Computed values

Na2SrMnP2O8 (#164) by HLE16 => mean electron effective mass 2.78 m_e
NaLaIn2I6 (R3) by DFT (PBEsol) (remark: doubtful) => mean electron effective mass 3.94 m_e